{"compound": "zirconium trialuminide", "space_group": "I4/mmm", "system": "Zr-rich by 0.2 at.%, D0_23 phase", "method": "PBEsol + dilute-defect thermodynamics", "remark": "the same calculation in r2SCAN missed its lab check on diffusion in compounds; a lower path may exist", "apparent c-axis diffusion activation energy at 300 °C, Al antisite–vacancy complex mechanism, formation plus migration [eV]": 10.99, "Q_2V,eff (∥ c, 300 °C), E_f,2V + E_m,2V [eV]": 6.67, "apparent activation energy for diffusion parallel to c by the Al interstitial mechanism at 300 °C, formation and migration energies combined [eV]": 4.11, "apparent activation energy for diffusion parallel to c by the Zr interstitial mechanism at 300 °C, formation and migration energies combined [eV]": 6.69}
{"compound": "amorphous SiO₂ with a surface OH density of 4.1 nm⁻²", "system": "band of the torsion of OH bonded to Si (one mode per cell) at the reacting site after the step O-H* + O-Hf(C5H5)(NMe2)2* → (O)2Hf(C5H5)(NMe2)* + HNMe2 (earlier: HfCp(NMe2)3 binds at O-H and loses NMe2 as HNMe2), cell covering 1.5 square nanometres", "method": "rev-vdW-DF2", "remark": "not checked against measurements; one small patch, and a learned potential made the glass; the product may have lower forms", "integrated IR absorption intensity per cell, polarised along the surface normal [km/mol]": 1.1}
{"compound": "transition state for H diffusion into Ir(111)", "system": "H coverage 1.7 atoms/nm², between the most stable surface site and the most stable subsurface site up to 2.15 Å deep", "method": "rev-vdW-DF2", "frequency ν of the softer of the two H vibrations perpendicular to the diffusion path, host held fixed [cm⁻¹]": 1075, "H local vibrational mode (LVM) frequency, higher of two normal to the migration path, host frozen [cm⁻¹]": 1706}
{"compound": "gas-phase dissociative ionization e⁻ + TiF4(NHMe2) → TiF3(NHMe2) + F⁺ + 2 e⁻", "method": "ωB97M-V//ωB97X-D3(BJ)", "remark": "not checked against measurements", "E_th (thermochemical, 0 K) [eV]": 22.72}
{"compound": "amorphous-phase InGaZnO₄", "system": "Zn atom (bonded to 4 O; 3.84 Å from the defect) at an O vacancy (charge 0; the missing O was bonded to 1 Ga and 2 Zn; nearest metals Zn at 1.6 Å, Ga at 1.7 Å, Zn at 1.8 Å, Zn at 2.7 Å and Zn at 3.3 Å)", "method": "r2SCAN", "remark": "not checked against measurements; a learned potential made the glass; with the core hole its sign may differ", "Zn 1s binding energy shift in the initial-state approximation, relative to the Zn mean in the pristine film [eV]": -0.06, "change in the atom's initial-state Zn 1s binding energy on introducing the defect [eV]": -0.07}
{"compound": "gas-phase addition MoO2(acac)2 + NH3 → MoO(acac)2(NH2)(OH)", "system": "acac: acetylacetonate", "method": "transition-state theory with Eckart tunneling on r2SCAN-D4//ωB97X-D3(BJ)", "remark": "not checked against measurements; may be far slower at low pressure", "log10 of the high-pressure-limit rate constant (cm³ molecule⁻¹ s⁻¹) at 100 °C": -29.9, "log10 of the high-pressure-limit rate constant (cm³ molecule⁻¹ s⁻¹) at 200 °C": -26.6, "log10 of the high-pressure-limit rate constant (cm³ molecule⁻¹ s⁻¹) at 300 °C": -24.4, "log10 of the high-pressure-limit rate constant (cm³ molecule⁻¹ s⁻¹) at 400 °C": -22.9}
{"compound": "hexafluoroacetylacetone (enol) adsorbed on bare Cu2O(111)", "system": "molecularly adsorbed at 0.81 per nm²", "method": "r2SCAN+rVV10", "remark": "not checked against measurements; at best metastable, as a reacted form is lower in r2SCAN+rVV10", "binding energy to the surface (negative if bound) [eV]": -1.24}
{"compound": "a-TiO₂ (4.1 OH/nm²)", "system": "reaction Ru(tmm)(CO)3 → Ru(tmm)(CO)2* + CO (Ru(tmm)(CO)3 = tricarbonyl(trimethylenemethane)ruthenium) at a full inhibitor layer of 3-hexyne (bound by hexyne + H* → C6H11*; 2.7 per nm²), 1.46 nm² supercell, gas pressure 10 Pa", "method": "transition-state theory on r2SCAN+rVV10", "remark": "not checked against measurements; no saddle was found; one patch of a glass that a learned potential made; the products lie above the transition state; with estimated vibrations", "log10 of the site-normalized net reaction rate in s⁻¹ at 150 °C, with competing channels neglected": -23.4, "log10 of the site-normalized net reaction rate in s⁻¹ at 250 °C, with competing channels neglected": -18.9, "log10 of the site-normalized net reaction rate in s⁻¹ at 350 °C, with competing channels neglected": -15.8}
{"compound": "CdTe", "space_group": "F-43m", "system": "in tension along [111], other stresses relaxed", "method": "r2SCAN", "remark": "this method missed its lab check", "ideal tensile strength (first maximum of the true stress) [GPa]": 6.56, "ratio of theoretical strength to Young's modulus (σ_th/E)": 0.127}
{"compound": "reaction H₂O + Si(OH)₃(OS(O)₂(OH)) → H₂SO₄ + Si(OH)₄ in aqueous solution", "system": "1 M in pure H2O, no dissociation, no explicit solvent waters", "method": "r2SCAN-D4/SMD//B3LYP-D4", "remark": "checked against only a few measurements", "reaction free energy at 25 °C [kJ/mol]": -15.1}
{"compound": "cyclo[CH(SiI₃)CHCHCHCH]* ⟶ (Cp)* + SiI₃* on NiSi(111) with mixed Ni/Si termination", "method": "r2SCAN+rVV10//rev-vdW-DF2", "remark": "not checked against measurements", "Δ_rE for separately adsorbed species [eV]": -1.19}
{"compound": "isolated neutral Li–Fe atom pair", "system": "lowest-lying state found, measured from the free-atom dissociation limit", "method": "scalar-relativistic CCSD(T)", "remark": "not checked against measurements", "E_int at R = 0.7 Å [eV]": 62.96, "E_int at R = 0.8 Å [eV]": 37.46, "E_int at R = 0.9 Å [eV]": 22.64, "E_int at R = 1 Å [eV]": 14.24, "E_int at R = 1.1 Å [eV]": 9.075, "E_int at R = 1.2 Å [eV]": 5.959}
{"compound": "porous OSG (SiCOH) with CH3/Si = 2/3 (Si₂₇C₁₈O₄₅H₅₄ cell)", "system": "one CO2 molecule, at the bottleneck of one simulation cell, centered 2.5 Å from the nearest atom of the unperturbed glass, shortest guest–host contact O···H 2.64 Å", "method": "PBE0-D3(BJ) on r2SCAN+rVV10 geometries", "remark": "not checked against measurements; the glass is a bond-switching model; one of the path's saddles is unconfirmed, so the barrier may be too low", "permeation energy barrier ΔE_perm (top of the easiest pathway through the glass, with the free gas as zero) [eV]": -0.24, "overall diffusion barrier along the optimal minimum-energy path (MEP) through the glass, referenced to the lowest-energy site [eV]": 0.11}
{"compound": "gaseous AlCl(NHMe)⁻", "system": "singlet, anion of: chloro(methylamido)aluminium", "method": "ωB97X-D3(BJ)", "zero-point energy E_ZP [eV]": 1.483, "harmonic frequency of the softest vibrational mode [cm⁻¹]": 120, "highest harmonic frequency ω_max [cm⁻¹]": 3589}
{"compound": "the gas-phase reaction B(OEt)3 → BH(OEt)2 + MeCHO", "method": "transition-state theory on CCSD(T)//PBE0-D3(BJ)", "remark": "not checked against measurements", "log10 k_uni (s⁻¹) in the high-pressure limit at 200 °C": -18.7, "log10 k_uni (s⁻¹) in the high-pressure limit at 300 °C": -13.0, "log10 k_uni (s⁻¹) in the high-pressure limit at 400 °C": -9.0}
{"compound": "gaseous BCl(OiPr)⁻", "system": "singlet, in loosely held pieces, anion of: chloro(isopropoxo)boron", "method": "ωB97X-D3(BJ)", "B Hirshfeld charge [e]": -0.11, "Cl Hirshfeld charge [e]": -0.79}